First-principles data

The etch step CHF3(g) → CHF2 (on 1 P) + F (on 1 In) (CHF3 breaking its C-F bond) on bare InP(110) (1.47 nm² cell) was studied in transition-state theory on ωB97M-V//r2SCAN+rVV10 (remark: not checked against measurements), where its log10 of the rate of passing over the activation barrier in s⁻¹ per available site, gas reactant at 1 Torr, 25 °C equals -17.6, its log10 of the rate of passing over the activation barrier in s⁻¹ per available site, gas reactant at 1 Torr, 250 °C equals -9.3, its log10 of the rate of passing over the activation barrier in s⁻¹ per available site, gas reactant at 1 Torr, 600 °C equals -4.6, its lg(k/s⁻¹) at 25 °C, reactant already adsorbed equals -13.0, its lg(k/s⁻¹) at 250 °C, reactant already adsorbed equals -2.5 and its lg(k/s⁻¹) at 600 °C, reactant already adsorbed equals 3.2.

The reaction O-AlEt(OH)* + H2O → O-Al(OH)2* + C2H6 (co-reactant's ligand exchange; following O-H* + AlEt3 → O-AlEt2* + C2H6 and then O-AlEt2* + H2O → O-AlEt(OH)* + C2H6; the grafted Al is bonded to one O and one OH of the surface) on α-cristobalite SiO2(101) with a single-silanol surface concentration of 4.9 × 10¹⁴ cm⁻² (calculated in a cell of 1.63 square nanometers) was studied in transition-state theory on rev-vdW-DF2//r2SCAN+rVV10 (remark: r2SCAN+rVV10 missed its lab check on barriers), where its log10 of the pseudo-first-order rate constant (s⁻¹) for reaction of a free site with the gas at 1 Torr and 200 °C equals -0.8, its log10 of the pseudo-first-order rate constant (s⁻¹) for reaction of a free site with the gas at 1 Torr and 300 °C equals -0.4, its log10 of the pseudo-first-order rate constant (s⁻¹) for reaction of a free site with the gas at 1 Torr and 400 °C equals 0.0, its lg(k/s⁻¹) for passage over the barrier from the adsorbed state at 100 °C equals -3.2, its lg(k/s⁻¹) for passage over the barrier from the adsorbed state at 200 °C equals 0.2 and its lg(k/s⁻¹) for passage over the barrier from the adsorbed state at 300 °C equals 2.3.